{"formula": "bare W(110) vs. amorphous Si3N4, NH2 and NH densities 4.3 and 4.3 nm⁻²", "case": "initial uptake of Mo(CO)6 after the inhibitor hexafluoroacetylacetone (enol) (100 Pa; a layer with a one-molecule gap in each cell wherever it stays), precursor pressure of 10 Pa", "xc": "transition-state theory on rev-vdW-DF2//r2SCAN+rVV10 (no better than guessing on published processes)", "remark": "this method missed its lab check on sticking probabilities; first steps on ideal surfaces, not a film's selectivity; one patch of a glass that a learned potential made; the slab has a lower form; this approach missed its lab check on selectivity; uptake on W(110) may be too high", "log10 of the uptake rate on W(110) over that on Si3N4 (150 °C)": 15.9, "log10 of the uptake rate on W(110) over that on Si3N4 (250 °C)": 13.5, "log10 of the uptake rate on W(110) over that on Si3N4 (350 °C)": 11.9}